Computed values

The (100) facet of Sc2Se [Pnma, no. 62] (14.4 Å film) was studied in HSE (remark: doubtful: it includes the strain energy of another functional's geometry), where its surface energy equals 0.86 J/m^2.
Within GGA-PBEsol, the (001) facet of LaSeO3F [P21/m, no. 11] (20.1 Å film) is found to have a surface energy of 0.55 J/m^2.
A Sr_Ca center in B1 CaO (1 in 27) was studied in r²SCAN, where its a-axis length equals 4.810 Å, its mean dopant-site bond length (CN = 6) equals 2.476 Å and its ΔV/V (per-atom volumes) equals 0.934 %.
Within r²SCAN, a neutral V_Y center (site 2 of 2) in Y2In3Al3N8 [P-4, no. 81] (32-atom cell) is found to have a total spin moment ms of the cell of 3 μB and a maximum atom-resolved spin moment of 0.571 μB.
Within GGA-PBEsol, the (11-20) surface of CdAlSbS [R3m] (10.6 Å film) is found to have a surface energy of 0.45 J/m^2.
Within r²SCAN, a neutral He_i center in Ti5TaN6 [C2/m, no. 12] (36-atom cell) is found to have a maximum host-atom displacement of 0.190 Å.
Within r2SCAN+rVV10, a Rh_Ir center in SrCa2LaIr [P2/m, no. 10] (1 in 6) (remark: doubtful: it includes the strain energy of another functional's geometry) is found to have a substitutional energy of 0.04 eV.
Within GGA-PBEsol, Ru substituting for Ir in TaIrSi [F-43m] (1 in 16) is found to have a substitutional energy of 1.42 eV.